DFT results

When substitutional La on the Be site in wurtzite beryllium oxide (space group P6$_{3}$mc, No. 186) (charge +1, no free-carrier scattering, averaged over directions) is calculated with PBEsol (partly with r2SCAN force constants) + T-matrix and Boltzmann transport (remark: the same calculation in r2SCAN missed its lab check on dopants that give free carriers; the defect's scattering is probably a little low), the lattice heat conductivity for 1 × 10¹⁷ defects per cubic centimetre at room temperature is 369 W/mK, the κ$_{L}$ at room temperature with 1 × 10¹⁸ defects/cm³ is 354 W/mK, the phonon thermal conductivity at room temperature and a defect density of 1 × 10¹⁹ cm⁻³ is 287 W/mK, the phononic thermal conductivity at room temperature with 1 × 10²⁰ defects per cubic centimeter is 120 W/mK and the phononic thermal conductivity at room temperature with 1 × 10²¹ defects per cubic centimetre is 24.4 W/mK.